{"formula": "the reaction MoO((CH3)3CN)* → MoO* + (CH3)3CN* on Mo(110)", "xc": "rev-vdW-DF2", "remark": "this method puts whole depositions too far uphill; a ligand is bound by another atom than usual", "ΔE of reaction with adsorbates at infinite separation [eV]": 0.25}
{"formula": "reaction Ru(Me-amd)2(CO)* → Ru(Me-amd)2* + CO* on Ru(10-15)", "case": "Me-amd: N,N'-dimethylacetamidinate", "xc": "rev-vdW-DF2", "remark": "this method puts whole depositions too far uphill", "ΔE of reaction with adsorbates at infinite separation [eV]": -0.45}
{"formula": "amorphous SiO2 with 4.1 OH per nm²", "case": "reaction O-H* + RuCpEt(CO)2 → O-Ru(C5H5)(CO)2* + C2H6 (RuCpEt(CO)2 = dicarbonyl(cyclopentadienyl)(ethyl)ruthenium), 1.45 nm² cell", "xc": "ωB97M-V//r2SCAN+rVV10", "remark": "not checked against measurements; one patch of a glass that a learned potential made; the slab has a lower form", "final-state energy with products adsorbed, relative to reactants at infinite separation [eV]": -1.59, "ΔE_rxn (separated reactants → separated products) [eV]": -1.40, "desorption energy of the gaseous by-product [eV]": 0.19}
{"formula": "decomposition of surface-bound C₂H₅ to surface-bound CH₃CH and hydrogen adatom on W(110)", "xc": "optB88-vdW//rev-vdW-DF2", "remark": "not checked against measurements", "ΔE of reaction with adsorbates at infinite separation [eV]": -0.45}